Computed values

crystal & theory & remark & result \\
\hline
orthorhombic SrCaSi(001)/rhombohedral MoS$_2$(0001) junction & r2SCAN+rVV10 & - & work of separation 0.78 J/m²; shortest distance across 2.85 Å; interface dipole -2.20 eV \\
Fm-3m SrSe(100) on P21/c TaON(100) & r2SCAN+rVV10 & - & work of separation 0.61 J/m²; shortest distance across 2.44 Å; interface dipole -1.25 eV \\
anti-K2NiF4-type Ca$_4$Bi$_2$O(001)/cubic GaN(110) junction & r2SCAN+rVV10 & - & work of separation 1.55 J/m²; shortest distance across 2.32 Å; interface dipole -0.54 eV \\
TiN(001)/delafossite-type PtCoO$_2$(11$\bar{2}$0) & r2SCAN+rVV10 & this method failed its lab check & work of separation 2.47 J/m²; work of adhesion (at most twice the metal's surface energy) 2.47 J/m² \\
cubic GaAs(110)/rhombohedral CaSnF$_6$(01$\bar{1}$2) junction & r2SCAN+rVV10 & - & work of separation 0.49 J/m²; shortest distance across 2.10 Å; interface dipole 0.60 eV \\
orthorhombic PdSi(101)/orthorhombic Sb$_2$Se$_3$(101) junction & r2SCAN+rVV10 & this method failed a lab check: work of separation & work of separation 0.91 J/m² \\
face-centered cubic Pd(110)/cubic BP(110) junction & r2SCAN+rVV10 & this method failed a lab check: work of separation & work of separation 3.00 J/m² \\
face-centered cubic Au(100)/orthorhombic Sn$_2$S$_3$(001) junction & r2SCAN+rVV10 & this method failed a lab check: work of separation & work of separation 0.73 J/m² \\
I4/mcm Nb5Si3(110) on Pnma Ru2Si(010) & r2SCAN+rVV10 & - & work of separation 4.69 J/m²; shortest distance across 2.35 Å; contact potential -0.86 eV \\
Fm-3m GeTe(111) on Pmn21 Cu2MgSiS4(010) & r2SCAN+rVV10 & - & work of separation 0.36 J/m²; shortest distance across 2.40 Å; interface dipole -0.13 eV \\
orthorhombic AuSn$_4$(010)/trigonal TiSe$_2$(0001) junction & r2SCAN+rVV10 & - & work of separation 0.54 J/m²; shortest distance across 2.64 Å; contact potential -1.27 eV \\
cubic CdTe(110)/rutile-type CoF$_2$(100) junction & r2SCAN+rVV10 & - & work of separation 0.53 J/m²; shortest distance across 2.34 Å; interface dipole -0.69 eV \\
cubic NiAl(110)/cubic LaSn$_3$(110) junction & r2SCAN+rVV10 & - & work of separation 1.66 J/m²; shortest distance across 2.66 Å; contact potential 1.49 eV \\
Cd(0001) on C(001) (diamond structure) & r2SCAN+rVV10 & this method failed its lab check & work of separation 1.55 J/m²; work of adhesion (at most twice the metal's surface energy) 0.92 J/m²; contact angle 0 degrees \\
Fm-3m HfN(100) on P42/nmc Zn3P2(001) & r2SCAN+rVV10 & this method failed a lab check: work of separation & work of separation 1.34 J/m² \\
β-Zr$_2$N$_2$S(0001)/monoclinic As$_2$Te$_3$(001) junction & r2SCAN+rVV10 & - & work of separation 0.39 J/m²; shortest distance across 1.96 Å; interface dipole -0.08 eV \\
L12 TmIn$_3$(110)/antifluorite Ir$_2$P(110) junction & r2SCAN+rVV10 & - & work of separation 3.12 J/m²; shortest distance across 2.78 Å; contact potential -1.59 eV \\
Cu3Au(111) on TiSi2(010) (C49 structure) & r2SCAN+rVV10 & - & work of separation 2.70 J/m²; work of adhesion (at most twice the metal's surface energy) 2.70 J/m²; contact angle 49 degrees; spacing 1.83 Å \\
V(110)/rhombohedral oxyfluoride-type YOF(0001) & r2SCAN+rVV10 & this method failed a lab check: a work of adhesion's change between two substrates & work of separation 0.70 J/m²; work of adhesion (at most twice the metal's surface energy) 0.70 J/m²; contact angle 139 degrees \\
α-Ge$_3$N$_4$(10$\bar{1}$0)/tetragonal CdSnP$_2$(110) junction & r2SCAN+rVV10 & - & work of separation 2.08 J/m²; shortest distance across 1.66 Å; interface dipole -0.49 eV \\
tetragonal TaO$_2$(100)/B1 MgO(100) junction & r2SCAN+rVV10 & this method failed a lab check: work of separation & work of separation 1.43 J/m² \\
tetragonal TiAl(101)/orthorhombic PtF$_4$(100) junction & r2SCAN+rVV10 & this method failed a lab check: work of separation & work of separation 9.28 J/m² \\
orthorhombic BaBr$_2$(101)/orthorhombic MgSiN$_2$(100) junction & r2SCAN+rVV10 & - & work of separation 0.97 J/m²; shortest distance across 2.44 Å; interface dipole 1.37 eV \\
Os(0001) on TaN-ended TaN(0001) (ε-TaN structure) & r2SCAN+rVV10 & - & work of separation 3.10 J/m²; work of adhesion (at most twice the metal's surface energy) 3.10 J/m²; contact angle 99 degrees; spacing 2.03 Å \\